DFT results

alpha-cristobalite SiO2 (space group P41212), (001) surface, 8.6 Å film by HSEsol => theoretical energy band gap 5.49 eV [lab value: bulk SiO2 (phase not stated): band gap = 8.6 eV (bulk)]
tetragonal InAgSe₂ by rev-vdW-DF2 => theoretical energy band gap 0.00 eV [lab value: band gap = 1.24 eV (chalcopyrite)]
Te₁₁Se (001) surface (space group C2, monoclinic), 5.9 Å thick film by DFT (LDA) => theoretical energy band gap 0.42 eV
Ga₂AlLi₂As (11-20) surface (space group P3m1, trigonal), 8.5 Å thick film by PBE+D3(BJ) => theoretical energy band gap 0.00 eV